## rhombohedral Sc4Pt3 in R-3
r²SCAN results
absorption of a small sphere in water (400 to 700 nm): 21 μm²/μm³
absorption of a small sphere in water (700 to 1350 nm): 5.0 μm²/μm³

## triclinic RhGe4P4 in P1
r²SCAN results
absorption of a small sphere in water (400 to 700 nm): 5.7 μm²/μm³
absorption of a small sphere in water (700 to 1350 nm): 6.7 μm²/μm³

## hcp Dy in P63/mmc
r²SCAN results
absorption of a small sphere in water (400 to 700 nm): 16 μm²/μm³
absorption of a small sphere in water (700 to 1350 nm): 5.4 μm²/μm³

## tetragonal La4Mg in I4/m
r²SCAN results
absorption of a small sphere in water (400 to 700 nm): 16 μm²/μm³
absorption of a small sphere in water (700 to 1350 nm): 3.2 μm²/μm³